DFT results

In₄NiLa (Pmma) was studied in r2SCAN meta-GGA, where its average Bader charge of La equals 1.33 e, its average Bader charge of Ni equals -0.58 e and its average Bader charge of In equals -0.19 e.
Within r2SCAN meta-GGA, Mg₄Ba₃Ge₄ (Immm) is found to have an average Bader charge of Ba of 1.13 e, an average Bader charge of Mg of 1.42 e and an average Bader charge of Ge of -2.27 e.
AuAg₃Pt₃ (P6₃/m) was studied in r2SCAN meta-GGA, where its average Bader charge of Pt equals -0.18 e, its average Bader charge of Ag equals 0.24 e and its average Bader charge of Au equals -0.19 e.
Ga₅Ba₅Si (P6̄m2) was studied in r2SCAN meta-GGA, where its average Bader charge of Ba equals 1.09 e, its average Bader charge of Ga equals -0.66 e and its average Bader charge of Si equals -2.17 e.
TeO₂ (C2) was studied in r2SCAN meta-GGA, where its average Bader charge of Te equals 2.41 e and its average Bader charge of O equals -1.20 e.
LiH2Cl (Amm2) was studied in r²SCAN+rVV10, where its average Bader charge of Li equals 0.90 e, its average Bader charge of H equals -0.01 e and its average Bader charge of Cl equals -0.89 e.
Within r2SCAN meta-GGA, Cu₂Mg₂Sr₃P₄ (P3̄m1) is found to have an average Bader charge of Sr of 1.43 e, an average Bader charge of Mg of 1.61 e, an average Bader charge of Cu of -0.05 e and an average Bader charge of P of -1.85 e.
Within r2SCAN meta-GGA, V3Al2N (P4132) is found to have an average Bader charge of V of 0.71 e and an average Bader charge of N of -1.70 e.
Ca2InSn (P4/mmm) was studied in r2SCAN meta-GGA, where its average Bader charge of Ca equals 1.30 e, its average Bader charge of In equals -1.06 e and its average Bader charge of Sn equals -1.53 e.
Within r2SCAN meta-GGA, AlCuPr (P6̄2m) is found to have an average Bader charge of Pr of 1.30 e, an average Bader charge of Cu of -1.40 e and an average Bader charge of Al of 0.10 e.
C₆H₂CdN₂O₄ (P2₁/c) was studied in r²SCAN+rVV10, where its average Bader charge of Cd equals 1.38 e, its average Bader charge of C equals 0.98 e, its average Bader charge of O equals -1.25 e, its average Bader charge of N equals -1.30 e and its average Bader charge of H equals 0.16 e.
BiCoPdO6 (P-31c) was studied in r²SCAN+U, where its average Bader charge of Bi equals 2.51 e, its average Bader charge of Co equals 1.58 e, its average Bader charge of Pd equals 1.59 e and its average Bader charge of O equals -0.94 e.
Within r²SCAN+rVV10, yellow-phase CsSnI3 (Pnma) is found to have an average Bader charge of Cs of 0.82 e, an average Bader charge of Sn of 0.98 e and an average Bader charge of I of -0.60 e.
Within r2SCAN meta-GGA, LaSc2Cu6 (P6/mmm) is found to have an average Bader charge of La of 1.27 e, an average Bader charge of Sc of 1.61 e and an average Bader charge of Cu of -0.75 e.
CaGa6Al2 (Immm) was studied in r2SCAN meta-GGA, where its average Bader charge of Ca equals 1.40 e, its average Bader charge of Ga equals -0.54 e and its average Bader charge of Al equals 0.93 e.
C₂₀H₁₄Br₄N₆O₆ (P1̄) was studied in r²SCAN+rVV10, where its average Bader charge of C equals 0.39 e, its average Bader charge of H equals 0.33 e, its average Bader charge of O equals -1.23 e, its average Bader charge of N equals -0.83 e and its average Bader charge of Br equals -0.01 e.
Within r2SCAN meta-GGA, Al₄InPd₃La₂ (P4̄m2) is found to have an average Bader charge of La of 1.52 e, an average Bader charge of Pd of -2.27 e, an average Bader charge of In of -0.86 e and an average Bader charge of Al of 1.16 e.
Within r2SCAN meta-GGA, Gd₂C₃N₆ (R3̄c) is found to have an average Bader charge of Gd of 2.18 e, an average Bader charge of C of 1.81 e and an average Bader charge of N of -1.63 e.
Fe₄P₃O₁₂ (Cc) was studied in r²SCAN+U, where its average Bader charge of Fe equals 1.65 e, its average Bader charge of P equals 3.88 e and its average Bader charge of O equals -1.52 e.
Tl2Mn3Cl8 (C2/m) was studied in r²SCAN+U+rVV10, where its average Bader charge of Tl equals 0.77 e, its average Bader charge of Mn equals 1.46 e and its average Bader charge of Cl equals -0.74 e.
Cu₅BiS₄ (Pmmn) was studied in r2SCAN meta-GGA, where its average Bader charge of Bi equals 1.06 e, its average Bader charge of Cu equals 0.48 e and its average Bader charge of S equals -0.86 e.
In₂Se (I4₁/amd) was studied in r²SCAN+rVV10, where its average Bader charge of In equals 0.46 e and its average Bader charge of Se equals -0.92 e.
Within r²SCAN+rVV10, SrC₄O₄·3H₂O (P1̄) is found to have an average Bader charge of Sr of 1.72 e, an average Bader charge of H of 0.63 e, an average Bader charge of C of 0.87 e and an average Bader charge of O of -1.28 e.
Within r²SCAN+rVV10, C₁₂H₁₆N₆Zn (Fddd) is found to have an average Bader charge of Zn of 1.22 e, an average Bader charge of C of 0.38 e, an average Bader charge of N of -1.35 e and an average Bader charge of H of 0.14 e.